When neutral boron in an interstitial position in B20 cobalt monosilicide (P2_13) (32-atom cell, Si-rich) is calculated with PBE, the ΔEf is 3.1 eV. When indium (I4/mmm) is calculated with r2SCAN+D4, the electronic DOS in a window of about ±0.2 eV centered on the Fermi energy is 0.462 states/eV per atom and the average Fermi velocity is 15.35 10⁵ m/s. When HgIn (11-20) (R-3m) (5.6 Å film) is calculated with PBE, the electronic DOS in a window of about ±0.2 eV centered on the Fermi energy is 0.524 states/eV per atom. We ran MACE-MPA-0 (machine-learned potential) on bismuth phosphate (001) (Cmcm) (10.8 Å film) and found that its surface energy is 0.4 J/m^2. We ran LDA on rutile hafnium oxide (110) (10.1 Å film) and found that its ionisation energy is 7.2 eV. We ran WC on KPb2 (Fd-3m) and found that its calculated E_gap is 0.0 eV. When an ultrathin sheet of germanium phosphide (C2/m) (1 layer) is calculated with PBEsol+D3(BJ) (remark: doubtful: it includes the strain energy of another functional's geometry), the formation enthalpy is 0.2 eV/atom. When Ti3SeS2 (010) (Cm) (4.9 Å film) is calculated with r²SCAN, the vacuum work function is 3.8 eV.